Computed values

HSE06 predicts that C12H20CoN10O6 (P-1) has a calculated minimum vertical gap between the valence and conduction bands of 3.83 eV. r²SCAN+U predicts that FeK$_{2}$O$_{3}$ (#15) has a calculated minimum vertical gap between the valence and conduction bands of 1.08 eV. HSE06 gives Ag$_{3}$F$_{6}$Pd (#14) a calculated minimum vertical gap between the valence and conduction bands of 1.83 eV. r²SCAN+rVV10 gives C$_{26}$H$_{32}$F$_{2}$S$_{2}$ (#2) a calculated minimum vertical gap between the valence and conduction bands of 2.40 eV. GW (G₀W₀@r²SCAN) predicts that Ba$_{3}$Ga$_{2}$O$_{6}$ (#139) has a calculated minimum vertical gap between the valence and conduction bands of 3.28 eV, a quasi-particle pole strength at the valence band top of 0.75, a Z(CBM) of 0.82, a calculated band gap in the presence of spin-orbit coupling of 2.66 eV and a calculated lowest direct bandgap including spin-orbit interaction of 3.25 eV. HSE06 predicts that AuCuRb$_{2}$S$_{2}$ (#12) has a calculated minimum vertical gap between the valence and conduction bands of 2.34 eV, a calculated band gap in the presence of spin-orbit coupling of 2.22 eV and a calculated lowest direct bandgap including spin-orbit interaction of 2.25 eV. HSE06 predicts that cesium tetrabromocuprate (Cs$_{2}$CuBr$_{4}$) (#123) has a calculated minimum vertical gap between the valence and conduction bands of 2.32 eV. HSE06 gives AgMoCl6 (R-3) a calculated minimum vertical gap between the valence and conduction bands of 0.82 eV. r²SCAN+U predicts that LiMoO$_{8}$Sb$_{2}$ (#65) has a calculated minimum vertical gap between the valence and conduction bands of 0.83 eV and a calculated band gap in the presence of spin-orbit coupling of 0.79 eV. HSE06 gives CoH$_{6}$O$_{6}$Sr$_{2}$ (#14) a calculated minimum vertical gap between the valence and conduction bands of 4.73 eV. HSE06 gives Li$_{2}$Mg$_{2}$O$_{6}$Te (#12) a calculated minimum vertical gap between the valence and conduction bands of 5.51 eV, a calculated band gap in the presence of spin-orbit coupling of 5.09 eV and a calculated lowest direct bandgap including spin-orbit interaction of 5.52 eV. HSE06 predicts that C$_{10}$H$_{18}$CdN$_{4}$O$_{8}$ (#12) has a calculated minimum vertical gap between the valence and conduction bands of 5.54 eV and a calculated band gap in the presence of spin-orbit coupling of 5.44 eV.